## Bi2ZnTiO6 (I4mm)
DFT (r2SCAN) results
maximum eigenvalue of the hole effective-mass tensor: 10.88 m_e
splitting between the top two valence bands at the VBM: 0.07 eV
closest approach in energy of the next band to the lowest conduction band in the vicinity of the CBM: 0.50 eV
minimum VB1–VB2 splitting over states near the VBM: 0.00 eV

## cubic Rb2Te
r2SCAN+rVV10 results
maximum eigenvalue of the hole effective-mass tensor: 8.60 m_e
splitting between the top two valence bands at the VBM: 0.00 eV
closest approach in energy of the next band to the lowest conduction band in the vicinity of the CBM: 2.44 eV
minimum VB1–VB2 splitting over states near the VBM: 0.00 eV

## LaMg2I7 (C2/m)
a calculation of effective masses (r2SCAN on HSE06+D3's structure, without spin-orbit coupling) results
maximum eigenvalue of the hole effective-mass tensor: 2.85 m_e
splitting between the top two valence bands at the VBM: 0.21 eV
closest approach in energy of the next band to the lowest conduction band in the vicinity of the CBM: 0.17 eV
minimum VB1–VB2 splitting over states near the VBM: 0.11 eV
splitting between the spin-up and spin-down conduction band minima: 0.00 eV
energy separation between the VBM and the opposite-spin valence band edge: 0.00 eV

## CaMn5As4 (P-3m1)
DFT (r2SCAN) results
remark: or more
maximum eigenvalue of the hole effective-mass tensor: 50 m_e

## Ca2InNbO6 (P21/c)
DFT (r2SCAN) results
maximum eigenvalue of the hole effective-mass tensor: 5.34 m_e
splitting between the top two valence bands at the VBM: 0.14 eV
closest approach in energy of the next band to the lowest conduction band in the vicinity of the CBM: 0.00 eV
minimum VB1–VB2 splitting over states near the VBM: 0.00 eV
splitting between the spin-up and spin-down conduction band minima: 0.00 eV
energy separation between the VBM and the opposite-spin valence band edge: 0.00 eV

## Sn2SiSe4 (Pc)
DFT (r2SCAN) results
remark: or more
maximum eigenvalue of the hole effective-mass tensor: 50 m_e

## TlSbS2 (Pm)
DFT (r2SCAN) results
maximum eigenvalue of the hole effective-mass tensor: 0.82 m_e
splitting between the top two valence bands at the VBM: 0.93 eV
closest approach in energy of the next band to the lowest conduction band in the vicinity of the CBM: 1.11 eV
minimum VB1–VB2 splitting over states near the VBM: 0.83 eV
r2SCAN-calculated heaviest directional mass among electrons and holes: 0.82 m_e

## PbS (Cmcm)
r2SCAN+rVV10 results
maximum eigenvalue of the hole effective-mass tensor: 1.88 m_e
splitting between the top two valence bands at the VBM: 0.77 eV
closest approach in energy of the next band to the lowest conduction band in the vicinity of the CBM: 2.00 eV
minimum VB1–VB2 splitting over states near the VBM: 0.54 eV
average in-plane m_e*: 1.66 m_e
lab value: PbS (Fm-3m): hole mass = 0.1 m_e

## Zr2Pt2InSb (P-4m2)
DFT (r2SCAN) results
maximum eigenvalue of the hole effective-mass tensor: 1.00 m_e
density of states effective mass of holes m_dh: 0.51 m_e
splitting between the top two valence bands at the VBM: 1.07 eV
minimum VB1–VB2 splitting over states near the VBM: 0.97 eV
electron–hole directional contrast: 13.9
larger of the average electron and hole effective masses: 1.03 m_e

## LiSi2N3 (Cmc21)
DFT (r2SCAN) results
maximum eigenvalue of the hole effective-mass tensor: 5.40 m_e
splitting between the top two valence bands at the VBM: 0.11 eV
closest approach in energy of the next band to the lowest conduction band in the vicinity of the CBM: 0.09 eV
minimum VB1–VB2 splitting over states near the VBM: 0.00 eV
splitting between the spin-up and spin-down conduction band minima: 0.00 eV
energy separation between the VBM and the opposite-spin valence band edge: 0.00 eV

## schafarzikite-type ZnSb2O4
r2SCAN+rVV10 results
maximum eigenvalue of the hole effective-mass tensor: 2.65 m_e
splitting between the top two valence bands at the VBM: 0.11 eV
closest approach in energy of the next band to the lowest conduction band in the vicinity of the CBM: 0.00 eV
minimum VB1–VB2 splitting over states near the VBM: 0.00 eV
splitting between the spin-up and spin-down conduction band minima: 0.00 eV
energy separation between the VBM and the opposite-spin valence band edge: 0.00 eV

## HgAs2O6 (P-31m)
r2SCAN+rVV10 results
maximum eigenvalue of the hole effective-mass tensor: 1.30 m_e
splitting between the top two valence bands at the VBM: 0.00 eV
closest approach in energy of the next band to the lowest conduction band in the vicinity of the CBM: 3.88 eV
minimum VB1–VB2 splitting over states near the VBM: 0.00 eV

## spinel CdSc2Se4
r2SCAN+rVV10 results
maximum eigenvalue of the hole effective-mass tensor: 0.71 m_e
splitting between the top two valence bands at the VBM: 0.00 eV
closest approach in energy of the next band to the lowest conduction band in the vicinity of the CBM: 0.73 eV
minimum VB1–VB2 splitting over states near the VBM: 0.00 eV
larger of the average electron and hole effective masses: 0.71 m_e

## KMn2SbSe (I4mm)
DFT (r2SCAN) results
maximum eigenvalue of the hole effective-mass tensor: 29.98 m_e
splitting between the top two valence bands at the VBM: 0.81 eV
closest approach in energy of the next band to the lowest conduction band in the vicinity of the CBM: 0.05 eV
minimum VB1–VB2 splitting over states near the VBM: 0.71 eV

## InS (Pnnm)
DFT (PBE) results
maximum eigenvalue of the hole effective-mass tensor: 1.44 m_e
density of states effective mass of holes m_dh: 1.34 m_e
splitting between the top two valence bands at the VBM: 0.82 eV
minimum VB1–VB2 splitting over states near the VBM: 0.44 eV
larger of the average electron and hole effective masses: 0.75 m_e

## ordered Mg0.5Cd0.5O (Fd-3m)
DFT (r2SCAN) results
maximum eigenvalue of the hole effective-mass tensor: 2.18 m_e
splitting between the top two valence bands at the VBM: 0.00 eV
closest approach in energy of the next band to the lowest conduction band in the vicinity of the CBM: 3.36 eV
minimum VB1–VB2 splitting over states near the VBM: 0.00 eV

## BiCdO2I (I4mm)
DFT (r2SCAN) results
remark: or more
maximum eigenvalue of the hole effective-mass tensor: 50 m_e

## ordered AgBr0.5Cl0.5 (P4mm)
DFT (r2SCAN) results
maximum eigenvalue of the hole effective-mass tensor: 2.66 m_e
splitting between the top two valence bands at the VBM: 0.34 eV
closest approach in energy of the next band to the lowest conduction band in the vicinity of the CBM: 1.75 eV
minimum VB1–VB2 splitting over states near the VBM: 0.07 eV
mean in-plane m_e* (r²SCAN): 0.25 m_e

## LiTiCoSn (F-43m)
r2SCAN+rVV10 results
maximum eigenvalue of the hole effective-mass tensor: 1.43 m_e
splitting between the top two valence bands at the VBM: 0.00 eV
closest approach in energy of the next band to the lowest conduction band in the vicinity of the CBM: 0.29 eV
minimum VB1–VB2 splitting over states near the VBM: 0.00 eV
conduction-band complexity factor: 3.5

## BaMn2Sb2 (I4/mmm)
r2SCAN+rVV10 results
maximum eigenvalue of the hole effective-mass tensor: 1.96 m_e
splitting between the top two valence bands at the VBM: 0.36 eV
closest approach in energy of the next band to the lowest conduction band in the vicinity of the CBM: 0.02 eV
minimum VB1–VB2 splitting over states near the VBM: 0.15 eV
splitting between the spin-up and spin-down conduction band minima: 0.00 eV
energy separation between the VBM and the opposite-spin valence band edge: 0.00 eV

## CaFeO2 (P-421m)
DFT (r2SCAN) results
maximum eigenvalue of the hole effective-mass tensor: 7.12 m_e
splitting between the top two valence bands at the VBM: 0.00 eV
closest approach in energy of the next band to the lowest conduction band in the vicinity of the CBM: 0.67 eV
minimum VB1–VB2 splitting over states near the VBM: 0.00 eV

## AuAlO2 (R-3m)
DFT (r2SCAN) results
maximum eigenvalue of the hole effective-mass tensor: 1.58 m_e
splitting between the top two valence bands at the VBM: 1.51 eV
closest approach in energy of the next band to the lowest conduction band in the vicinity of the CBM: 4.23 eV
minimum VB1–VB2 splitting over states near the VBM: 1.41 eV
splitting between the spin-up and spin-down conduction band minima: 0.00 eV
energy separation between the VBM and the opposite-spin valence band edge: 0.00 eV

## KCuSe (P6_3/mmc)
DFT (r2SCAN) results
maximum eigenvalue of the hole effective-mass tensor: 10.32 m_e
density of states effective mass of holes m_dh: 1.46 m_e
splitting between the top two valence bands at the VBM: 0.00 eV
minimum VB1–VB2 splitting over states near the VBM: 0.00 eV

## yellow-phase CsSnI3 (Pnma)
r2SCAN+rVV10 results
maximum eigenvalue of the hole effective-mass tensor: 1.21 m_e
splitting between the top two valence bands at the VBM: 0.23 eV
closest approach in energy of the next band to the lowest conduction band in the vicinity of the CBM: 0.00 eV
minimum VB1–VB2 splitting over states near the VBM: 0.00 eV
splitting between the spin-up and spin-down conduction band minima: 0.00 eV
energy separation between the VBM and the opposite-spin valence band edge: 0.00 eV